First-principles data

TiCrN in P4/nmm, neutral antisite Ti on the Cr sublattice, 24-site supercell, all Δμ = 0 relative to the elemental phases by HSE06 hybrid DFT (remark: doubtful: it includes the strain energy of another functional's geometry) => E$_{form}$ -1.20 eV
cadmium sulfide in Pmmn, S-site As (site 1 of 2), 1/12 substitution by DFT-LDA (remark: doubtful: it includes the strain energy of another functional's geometry) => ΔE$_{sub}$ 2.38 eV
MgAg$_{8}$Sn$_{2}$ in C2/m, (001) facet, 12.7 Å thick film by HSE06 hybrid DFT => mean density of states in a window of roughly ±0.2 eV centred on E$_{F}$ 0.293 states/eV per atom
Mg$_{3}$La$_{3}$AuIn$_{2}$ in P$\bar{6}$2m, (10$\bar{1}$0) facet, 13.3 Å thick film by HSE06 hybrid DFT => mean density of states in a window of roughly ±0.2 eV centred on E$_{F}$ 0.809 states/eV per atom
Fe$_{2}$Ni$_{3}$Cu in P4/mmm, (110) facet, 5.3 Å thick film by N12 => net magnetization 1.17 μB per atom
Nb$_{3}$In in P4/mmm, (110) facet, 4.8 Å thick film by HSE06 hybrid DFT (remark: doubtful: it includes the strain energy of another functional's geometry) => surface energy per unit area 1.87 J/m²
Zr$_{2}$AuAl$_{2}$ in C2/m, Au-site Pd, x_Pd = 25% by r2SCAN meta-GGA => mean density of states in a window of roughly ±0.4 eV centred on E$_{F}$ 0.598 states/eV per atom
InGa2AlAs4 in I-42m, neutral Li interstitial, 32-atom cell, from the pure elements by HSE06 hybrid DFT (remark: doubtful: it includes the strain energy of another functional's geometry) => E$_{form}$ 0.51 eV
Ni8Sb in I4/mmm, (001) surface, 3.6 Å film by HSE06 hybrid DFT (remark: doubtful: the cells may be in different spin or electronic states, so their differences needn't come from the stated change) => mean density of states in a window of roughly ±0.2 eV centred on E$_{F}$ 0.244 states/eV per atom, degree of spin polarisation around E$_{F}$ 65.40 %, maximum spin magnetic moment on a single atom 0.936 μB
ordered Ge$_{2.5}$Si$_{4.5}$C in Pmm2 by HSE06 hybrid DFT => mean density of states in a window of roughly ±0.4 eV centred on E$_{F}$ 0.013 states/eV per atom
FeZn2Al6 in P31m, Cd substituting for Zn, 1 in 12 by r²SCAN+SOC => mean density of states in a window of roughly ±0.4 eV centred on E$_{F}$ 0.381 states/eV per atom
In2TeMoO8 in Cmmm, (010) surface, 3.5 Å film by r2SCAN meta-GGA => mean nearest-neighbor separation 1.992 Å, slab thickness d between the centres of the outermost atoms 2.506 Å
L12 NbIr$_{3}$, (311) facet, 7.0 Å thick film by BLYP (remark: doubtful: it includes the strain energy of another functional's geometry) => surface energy per unit area 2.61 J/m²
Co$_{3}$IrSb$_{4}$P$_{4}$ in P1 by PET-OMat-S+D3(BJ) (machine-learned potential) => ΔH$_{f}$ -0.47 eV/atom
NbMo$_{3}$SSe$_{7}$ in P3m1, S-site Cl, 1/4 substitution by HSE06 hybrid DFT (remark: doubtful: it includes the strain energy of another functional's geometry) => ΔE$_{sub}$ 0.97 eV
Au$_{4}$Ag in I4/mmm, neutral antisite Ag on the Au sublattice (next to 4 Ag and 8 Au), 25-atom supercell by DFT-LDA => mean density of states in a window of roughly ±0.4 eV centred on E$_{F}$ 0.256 states/eV per atom
Sr2CaAu2 in P4/mbm, (101) surface, 11.8 Å film by MS-PBEl (remark: doubtful: it includes the strain energy of another functional's geometry) => surface energy per unit area 0.64 J/m²
Ba4GeP in P4/mmm, neutral P vacancy, 24-atom cell by DFT (PBEsol) (remark: doubtful: the average over energy may be far from the value at the Fermi level itself, and can even change the other way) => mean density of states in a window of roughly ±0.4 eV centred on E$_{F}$ 0.756 states/eV per atom
manganese in P6$_{3}$/mmc, (10$\bar{1}$0) facet, 8.5 Å thick film by DFT (PBEsol) (remark: doubtful) => vacuum work function 4.79 eV [experiment: Mn (I-43m): work function 4.15 eV (clean surface in vacuum)]
CuInSTe in Cc, (010) surface, 4.1 Å film by HSE06 hybrid DFT => EA 3.41 eV
ilmenite zinc metastannate, Zn-site Ca, 1/8 substitution by HSE06 hybrid DFT => a-axis length 5.321 Å, unit-cell parameter c 14.28 Å, mean dopant-site bond length (CN = 6) 2.289 Å, relative change in volume per atom 2.193 %
Cs2SrSn2Se4 in C2/m, neutral Se vacancy (3-fold site), 27-atom cell, from the pure elements by r²SCAN+D3(BJ)-ATM => E$_{form}$ 2.75 eV
Sr$_{3}$MgAl$_{8}$ in R3m, neutral antisite Sr on the Mg sublattice, 48-atom supercell by LAK => mean density of states in a window of roughly ±0.4 eV centred on E$_{F}$ 0.485 states/eV per atom
Mg$_{4}$PdZn$_{2}$, (0001)-oriented film, thickness ≈ 7 Å, indices referred to the ordered cell, Cd substituted for the outermost Mg by r2SCAN meta-GGA => calculated VBM–CBM gap 0.00 eV
Rb$_{2}$SeBr$_{4}$ in I4/mmm, Br-site Te, 1/16 substitution by DFT-LDA => net spin magnetisation per cell 1 μB, maximum spin magnetic moment on a single atom 0.574 μB
tin disulfide in R$\bar{3}$m, Sn-site Ta (site 2 of 2), 1/12 substitution by DFT-LDA (remark: doubtful: the moment doesn't fit the electron count, so bands are partly filled on this k-mesh) => net spin magnetisation per cell 0.556 μB, maximum spin magnetic moment on a single atom 0.141 μB
SrY2Te4 in Cmcm, Bi substituting for Te (next to 4 Y), 1 in 16 by DFT-LDA (remark: doubtful: the moment doesn't fit the electron count, so bands are partly filled on this k-mesh) => net spin magnetisation per cell 0.663 μB, maximum spin magnetic moment on a single atom 0.122 μB
ordered Ta$_{0.375}$Nb$_{0.625}$N in P3m1 by DFT (PBEsol) => ΔH$_{f}$ -1.37 eV/atom
Fe$_{4}$Pt$_{3}$Ni in P4/mmm, (110) facet, 9.4 Å thick film by EAM (force field) => surface energy per unit area 2.47 J/m²
La$_{6}$PtZn$_{5}$ in Cmmm by DFT (PBEsol) => softest optical mode frequency at q = 0 (negative if unstable) 23.61 cm^-1
ordered AlSb$_{0.375}$P$_{0.625}$ in C2 by HSE06 hybrid DFT => crystal density 3.101 g/cm^3, mean nearest-neighbor separation 2.425 Å, a-axis length 12.82 Å, lattice parameter b 9.765 Å, unit-cell parameter c 8.132 Å, β (conventional cell) 129.2 deg
Mg$_{3}$AuZn$_{2}$ in P4/mmm by HSE06 hybrid DFT (remark: doubtful: it includes the strain energy of another functional's geometry) => ΔH$_{f}$ -0.24 eV/atom